First-principles data

| Formula | System | Method | Remark | Result |
|---|---|---|---|---|
| α-cristobalite SiO2(101) slab with single (Q3) silanols at a coverage of 4.9 nm⁻² | W atom (in CH3F4W; bonded to 4 F and C, and to O of the surface) of the adsorbed product of the step O-WF5* + AlMe3 → O-WMeF4* + AlMe2F (earlier: WF6 binds at O-H and loses F as HF), coverage 0.61 per nm² | PBEsol ΔSCF on r2SCAN+rVV10 geometries | its lab check passed, but had no case like this; its calibration, in a metal, may not carry over; the product may have lower forms; less sure, as electrons probably drifted into a level that the hole pulls down; functionals disagree widely; less sure for a transition metal in a compound | core-level W 4f7/2 binding energy (from the vacuum level of the adsorbate-free surface, calibrated to one measured line) 42.52 eV |
| W(110) (clean surface) | surface W atom (bonded to 10 W, and to 2 C and Pt of the adsorbate; 0.1 Å above the adsorbate-free surface's top heavy atom) beside intact adsorbed Pt(MeCp)Me3, coverage 0.88 per nm² | RPBE ΔSCF on r2SCAN+rVV10 geometries | its lab check passed, but had no case like this; partly dissociated, with a bond stretched by over 18%; at best metastable, as a reacted form is lower | core-level W 4f7/2 binding energy (from the Fermi level, calibrated to one measured line) 31.62 eV; core-level W 4f7/2 binding-energy shift (relative to the substrate's own line) 0.23 eV |